Task: estimate the DFT-r2SCAN result for CuBa2F6 in C2/m.
Answer: b-axis hole effective mass 3.9 m₀

Task: estimate the r2SCAN+U+rVV10 result for NiMn3O8 in R-3m.
Answer: basal-plane hole effective mass 2.9 m₀ and hole effective mass along c 18 m₀

Task: estimate the r2SCAN+U+rVV10 result for MoTl2CsCl8 in P2/m.
Answer: m_h* along [101] 0.84 m₀, b-axis hole effective mass 1.5 m₀ and effective mass of holes at an angle of 11° to [10−1] 37 m₀

Task: estimate the DFT-r2SCAN result for Zn3(HPO4)(SeO3)2·H2O in P-1.
Answer: effective mass of holes at an angle of 8° to [1−1−1] 1.4 m₀, effective mass of holes at an angle of 22° to [11−1] 2.9 m₀ and effective mass of holes at an angle of 13° to [1−11] 15 m₀

Task: estimate the r2SCAN+rVV10 result for RbPbNbS4 in P21/m.
Answer: valence-band hole effective mass at an angle of 3° to the reciprocal axis a* 0.95 m₀, b-axis hole effective mass 1.0 m₀ and effective mass of holes at 3° to the c-axis 2.3 m₀

Task: estimate the r2SCAN+rVV10 result for Bi2InCs3 in Ibam.
Answer: hole mass along the a-axis 1.1 m₀, hole effective mass along c 1.2 m₀ and b-axis hole effective mass 4.8 m₀

Q: What does r2SCAN+rVV10 give for InS in R-3m?
A: The basal-plane hole effective mass is 2.1 m₀ and the hole effective mass along c is 0.16 m₀.

Task: estimate the r2SCAN+rVV10 result for Cs3Tb3PuS8 in R-3m.
Answer: basal-plane hole effective mass 1.3 m₀ and hole effective mass along c 10 m₀

Task: estimate the DFT-r2SCAN result for SrTi4As6O24 in R-3.
Answer: basal-plane hole effective mass 21 m₀ and hole effective mass along c 15 m₀

Task: estimate the DFT-r2SCAN result for Mo3Li2S4 in P1.
Answer: effective mass of holes at an angle of 3° to [111] 1.8 m₀, effective mass of holes at an angle of 20° to [01−1] 2.8 m₀ and effective mass of holes at an angle of 9° to [1−10] 4.3 m₀

Task: estimate the r2SCAN+U result for WMnO4 in P2/c.
Answer: hole eff. mass (18° from ab-plane normal) 2.6 m₀, hole band mass in a direction inclined at 18° to [100] 5.6 m₀ and b-axis hole effective mass 35 m₀

Task: estimate the r2SCAN+rVV10 result for MnCsS2 in C2/m.
Answer: b-axis hole effective mass 1.1 m₀ and hole effective mass along c 17 m₀

Task: estimate the r2SCAN+rVV10 result for Sr2TeSe in P4/mmm.
Answer: basal-plane hole effective mass 0.64 m₀ and hole effective mass along c 0.85 m₀

Q: What does DFT-r2SCAN give for Cs2CuSe2O6 in C2/m?
A: The b-axis hole effective mass is 1.3 m₀ and the hole effective mass along c is 11 m₀.

Task: estimate the r2SCAN+rVV10 result for CuAu-type InCuTe2.
Answer: basal-plane hole effective mass 0.55 m₀ and hole effective mass along c 0.55 m₀
Measurements on InCuTe2 (I-42d) find a hole mass of 0.85 m_e (in the basal plane, from free carrier effects, infrared reflectivity) and a hole mass of 0.66 m_e (along c, from free carrier effects, infrared reflectivity).

Task: estimate the DFT-r2SCAN result for Bi2CmO4Br in P4/mmm.
Answer: basal-plane hole effective mass 1.4 m₀